Simulation summary

According to hybrid DFT (HSE06), TiSi5N8 (I-4, no. 82) has a calculated least direct gap of 4.15 eV.

At the hybrid DFT (HSE06) level, Li2CuVS4 (P-42m, no. 111) shows a calculated least direct gap of 2.64 eV.

At the DFT (r2SCAN) level, LiHF2 (R-3m) shows a calculated least direct gap of 9.33 eV.

At the hybrid DFT (HSE06) level, LiYCl4 (P4/nbm) shows a calculated least direct gap of 5.60 eV.

At the hybrid DFT (HSE06) level, BaAuBH4 (R3m, no. 160) shows a calculated least direct gap of 3.09 eV.

According to hybrid DFT (HSE06), Zn3Ge2Te5 (R3m) has a calculated least direct gap of 1.60 eV.

At the hybrid DFT (HSE06) level, calcite-type ScBO3 (R-3c) shows a calculated least direct gap of 6.34 eV.

According to hybrid DFT (HSE06), CuPSe (C2221) has a calculated least direct gap of 1.11 eV.